{"compound": "L10 PdAu", "space_group": "P4/mmm", "method": "LAK", "remark": "doubtful: it includes the strain energy of another functional's geometry", "total energy with respect to the R-3m-ordered phase [meV per atom]": -22.90}
{"compound": "Sc2CuO4", "space_group": "R3m", "method": "SevenNet-l3i5 (machine-learned potential)", "remark": "doubtful: it relaxed to a cell whose proportions differ from the given one's by over 8%", "lowest zone-center optical phonon frequency (negative if imaginary) [cm⁻¹]": 77.28}
{"compound": "ordered Hg0.2Zn0.8Se0.8Te0.2", "space_group": "Imm2", "system": "-2.4% biaxial strain in the (001) plane", "method": "PBEsol+D3", "electron band mass [m₀]": 0.07}
{"compound": "Cs2CuBiCl6", "space_group": "P4/mmm", "method": "MACE-MPA-0 (machine-learned potential)", "elastic stiffness constant C44 [GPa]": 9.79, "Voigt-Reuss-Hill Poisson ratio ν_VRH": 0.280, "polycrystalline longitudinal sound velocity [km s⁻¹]": 2.833, "polycrystalline shear wave velocity [km s⁻¹]": 1.565, "θ_D from the mean sound velocity [K]": 163.4}
{"compound": "InScO3", "space_group": "R3m", "method": "GGA-PBEsol", "electron band mass [m₀]": 0.29}
{"compound": "HfTa2NbC4", "space_group": "I4/mmm", "system": "+0.75% biaxial strain in the (110) plane", "method": "GGA-PBEsol", "unit-cell parameter a [Å]": 4.487, "unit-cell edge length c [Å]": 9.022, "theoretical density [g/cm3]": 12.46, "⟨d_NN⟩ [Å]": 2.243, "shortest bond length from C to its first coordination sphere [Å]": 2.243, "d_max from C to its first coordination shell [Å]": 2.257}
{"compound": "Ga4N2PAs", "space_group": "I-42m", "method": "r²SCAN", "theoretical density [g/cm3]": 5.362, "⟨d_NN⟩ [Å]": 2.123, "unit-cell parameter a [Å]": 5.049, "unit-cell edge length c [Å]": 10.03, "mean distance d_avg of the 4 nearest atoms from the Ga site [Å]": 2.190}
{"compound": "BeZnS2", "space_group": "P3m1", "method": "GGA-PBE", "bulk modulus K [GPa]": 78}